First-principles data

Zr$_{2}$MgSc [P4/mmm] | r2SCAN meta-GGA | imaginary part of the interband dielectric function at 3 eV 14 | imaginary part of the interband dielectric function at 5 eV 4.8
MoTi$_{2}$Ge [P4/mmm] | r2SCAN meta-GGA | imaginary part of the interband dielectric function at 3 eV 20 | imaginary part of the interband dielectric function at 5 eV 11
ThCr2Si2-type SmCo2Si2 | r2SCAN meta-GGA | imaginary part of the interband dielectric function at 3 eV 11 | imaginary part of the interband dielectric function at 5 eV 7.2
Nd$_{3}$Li$_{4}$Ge$_{4}$ [Immm] | r2SCAN meta-GGA | imaginary part of the interband dielectric function at 0.5 eV 25 | imaginary part of the interband dielectric function at 0.75 eV 18 | imaginary part of the interband dielectric function at 1 eV 15 | imaginary part of the interband dielectric function at 1.25 eV 14 | imaginary part of the interband dielectric function at 1.5 eV 14 | imaginary part of the interband dielectric function at 2 eV 16